Calculated properties

r2SCAN-D4/SMD//B3LYP-D4 with no outer waters gives the aqueous equilibrium [Y(C3H2O4)(H2O)5]⁺ + C3H2O4²⁻ ⇌ [Y(C3H2O4)2(H2O)5]⁻ (ligand, in any protonation state: malonate) (remark: the same calculation in ωB97M-V/SMD missed its lab check; the method's mean absolute error on like measurements is 10.1 log units) a log₁₀ K_bind (25 °C) of 10.7. PBE0-D3(BJ)/SMD//B3LYP-D4 with no outer waters gives the equilibrium [CeF3(H2O)4](aq) + F⁻(aq) ⇌ [CeF4(H2O)3]⁻(aq) + H2O (remark: the same calculation in ωB97M-V/SMD missed its lab check; the method's mean absolute error on like measurements is 10.0 log units) a log₁₀ K_bind (25 °C) of 10.3. r2SCAN-D4/SMD//B3LYP-D4 with 12 explicit outer waters gives [Co(SO4)(H2O)5]⁺ + SO4²⁻ ⇌ [Co(SO4)2(H2O)4]⁻ + H2O (aq) (ligand, in any protonation state: sulfate) (remark: the same calculation in ωB97M-V/SMD missed its lab check; the method's mean absolute error on like measurements is 2.9 log units) a log₁₀ K_bind (25 °C) of 5.0. PBE0-D3(BJ)/SMD//B3LYP-D4 with 12 explicit outer waters gives the aqueous equilibrium [CuBr(H2O)3] + Br⁻ ⇌ [CuBr2]⁻ + 3 H2O (remark: the same calculation in ωB97M-V/SMD missed its lab check; the method's mean absolute error on like measurements is 3.3 log units) a log₁₀ K_bind (25 °C) of 4.7.